DFT results

MgScY$_2$N (space group P4/mmm, tetragonal) was studied in r²SCAN, where its ε$_2$^inter(3 eV) equals 10 and its ε$_2$^inter(5 eV) equals 5.9.
AmTh$_4$O$_{10}$ (space group I4/mmm, tetragonal) was studied in r²SCAN, where its mean Bader atomic volume of thorium equals 17.0 Å^3, its mean Bader atomic volume of americium equals 15.7 Å^3 and its mean Bader atomic volume of oxygen equals 13.1 Å^3.